[r2SCAN on r2SCAN+rVV10 geometries] OH-terminated β-Ga2O3(010) with 5.8 terminal and 5.8 bridging hydroxyls per nm²: ε∞,zz at the centre of a thin slab (z along the slab normal) = 3.7
[r2SCAN on r2SCAN+rVV10 geometries] bare hexagonal La2O3(0001) surface: ε∞,zz at the centre of a thin slab (z along the slab normal) = 4.4
[r2SCAN on r2SCAN+rVV10 geometries] (10-10) surface of AlN with one OH group bound to each outermost aluminum atom and one hydrogen atom to each outermost nitrogen atom (remark: the surface is metastable, as it has a lower form): ε∞,zz at the centre of a thin slab (z along the slab normal) = 4.1
[r2SCAN on r2SCAN+rVV10 geometries] (10-10) surface of GaN with one NH2 group bound to each outermost gallium atom and one hydrogen atom to each outermost nitrogen atom: ε∞,zz at the centre of a thin slab (z along the slab normal) = 5.3